A surface Si atom (bonded to 3 Si, and to Si of the adsorbate; 0.3 Å below the adsorbate-free surface's top heavy atom) beside reacted SiHCl3 (split into Cl2HSi (on Si) and Cl (on Si)) on unpassivated silicon (100) in the p(2×2) tilted-dimer structure (surface concentration Γ = 0.85 nm⁻²) was studied in PBEsol ΔSCF on r²SCAN+rVV10 geometries (remark: its lab check passed, but had no case like this; other products may be lower), where its core-level Si 2p3/2 binding energy (from the vacuum level of the adsorbate-free surface, calibrated to one measured line) equals 104.53 eV and its core-level Si 2p3/2 binding-energy shift (relative to the substrate's own line) equals 0.19 eV.
CH<sub>3</sub>C* on the Ni-terminated δ-Ni<sub>2</sub>Si(100) surface (axes b < a < c) was studied in rev-vdW-DF2, where its net Bader charge on the adsorbate equals -0.93 e, its work function change on adsorption (one adsorbate per 1.05 nm²) equals -0.50 eV and its highest harmonic wavenumber of the adsorbate equals 3009 cm-1.
A silicon–carbon divacancy (V<sub>Si</sub>–V<sub>C</sub>) in β-carborundum (3C polytype, charge -1, spin 1/2, about Cs symmetry, nucleus: Si with 4 C at 1.83 to 1.91 Å, 1.83 Å from the atom with the most spin) was studied in PBEsol on HSE06 geometries (remark: the isotropic part lacks core polarization), where its isotropic ²⁹Si hyperfine coupling a equals 19.9 MHz and its axial ²⁹Si hyperfine coupling b (A∥ = a + 2b) equals 0.22 MHz.
Within HSE06 on r²SCAN geometries, hexagonal SiC (4H, P6₃mc) with 1.3×10²¹ Te atoms/cm³ occupying 2.78% of the C positions (periodic array of neutral dopants, site beside 4 Si (hexagonal), at the undoped r2SCAN lattice, site symmetry m, no spin-orbit coupling) (remark: not checked against measurements) is found to have a calculated band gap of the undoped host of 3.137 eV.
wurtzite-structure AlN containing 4.17 at.% indium and 4.17 at.% lutetium relative to total cations (unstressed, disorder represented by a single Al<sub>44</sub>In<sub>2</sub>Lu<sub>2</sub>N<sub>48</sub> quasirandom cell) was studied in DFT-LDA, where its static permittivity perpendicular to c (at fixed strain) equals 8.44 and its static permittivity along c (at fixed strain) equals 10.06.
The ligand transfer F* + Hacac → acac* + HF, which hands acac to a top Si atom (originally bonded to 3 O and 1 F) on am-SiO<sub>2</sub> with 4.1 F per nm² of surface (1.45 nm² supercell) was studied in RPBE//r²SCAN+rVV10 (remark: not checked against measurements; one patch of a glass that a learned potential made), where its adsorption energy before reaction (negative if bound) equals 0.40 eV, its reaction energy (from the separated reactants to the separated products) equals 1.43 eV, its reaction energy (from the separated reactants to the adsorbed products, before desorption) equals 1.10 eV and its desorption energy of the gaseous product equals 0.32 eV.
Within transition-state theory on optB88-vdW//r²SCAN+rVV10 (no better than guessing on published processes), the initial uptake of SiCl4 with no inhibitor on bare Si(100), with buckled dimers (p(2×2)) versus amorphous Si3N4 with 4.3 NH2 and 4.3 NH per nm² (partial pressure of the precursor: 10 Pa) (remark: r2SCAN+rVV10 missed its lab check on sticking probabilities; first steps on ideal surfaces, not a film's selectivity; one patch of a glass that a learned potential made; the slab has a lower form; this approach missed its lab check on selectivity; uptake on bare Si may be too low) is found to have a log10 of the uptake rate on bare Si over that on Si3N4 (400 °C) of -1.4, a log10 of the uptake rate on bare Si over that on Si3N4 (500 °C) of -1.2 and a log10 of the uptake rate on bare Si over that on Si3N4 (600 °C) of -1.8.
Within PBEsol + Boltzmann transport with a constant mean free path, MgOs<sub>3</sub>B<sub>4</sub> in Cmcm, no. 63 (r²SCAN geometry, a < c < b setting) (remark: not checked against measurements) is found to have a transverse orbital magnetoresistance Δρ/ρ (averaged over three axes, with field times mean free path at 100 T nm) of 0.78 %, a transverse orbital magnetoresistance Δρ/ρ (averaged over three axes, with field times mean free path at 1000 T nm) of 34 %, a longitudinal orbital magnetoresistance Δρ/ρ (averaged over three axes, with field times mean free path at 100 T nm) of 0.28 % and a longitudinal orbital magnetoresistance Δρ/ρ (averaged over three axes, with field times mean free path at 1000 T nm) of 7.7 %.
Within r²SCAN+rVV10, tetragonal P42/nmc Hf<sub>0.5</sub>Zr<sub>0.5</sub>O<sub>2</sub> with B substituting 6.25% of the cation sites and charge-compensating vacancies on 1.56% of the O sites (unstressed, disorder represented by a single Hf<sub>15</sub>Zr<sub>15</sub>B<sub>2</sub>O<sub>63</sub> quasirandom cell) (remark: the tetragonal cell is distorted, and is tetragonal only on average) is found to have an effective coordination number of B of 3.0, a mean bond length of B of 1.395 Å, an effective coordination number of Hf of 6.7, a mean bond length of Hf of 2.133 Å, an effective coordination number of Zr of 6.5 and a mean bond length of Zr of 2.135 Å.
Within DFT (PBEsol), polar orthorhombic (Pca21) Hf0.25Zr0.75O2 with uncompensated vacancies on 6.25% of the O sites (stress-free, one quasi-random Zr24Hf8O60 cell, uniform polarization reversal through the tetragonal structure) (remark: not checked against measurements; an electronic state is unsure) is found to have an energy of the reversed state relative to the start, with the dopants left in place of 10.8 meV per formula unit and a spontaneous polarization (half the charge switched along c) of 57.7 μC/cm².
a-InGaZnO<sub>4</sub> (cooled at 3 K/ps) with interstitial H (168-atom cell, configuration 8) was studied in r²SCAN + transition-state theory (remark: a learned potential made the glass; the activation energy is too high, to judge by measurements), where its activation energy of the defect's diffusivity (charge +1, 100 to 400 °C) equals 1.30 eV and its log10 of the diffusivity's Arrhenius prefactor in cm²/s (charge +1, 100 to 400 °C) equals -1.6.
Within transition-state theory with Eckart tunneling on CCSD(T)//ωB97X-D3(BJ), the gas-phase abstraction SiHCl3 + CH3 → SiHCl2 + CH3Cl (remark: this method's rates of abstraction were about tenfold off measurements) is found to have a log10 of the rate constant in cm³ molecule⁻¹ s⁻¹ (100 °C, high-pressure limit) of -32.4, a log10 of the rate constant in cm³ molecule⁻¹ s⁻¹ (200 °C, high-pressure limit) of -28.2, a log10 of the rate constant in cm³ molecule⁻¹ s⁻¹ (300 °C, high-pressure limit) of -25.4 and a log10 of the rate constant in cm³ molecule⁻¹ s⁻¹ (400 °C, high-pressure limit) of -23.4.